## LaNi2Ir [R3m]
DFT (r2SCAN) results
maximum ρλ over the transport axes: 30.1 ×10⁻¹⁶ Ω m²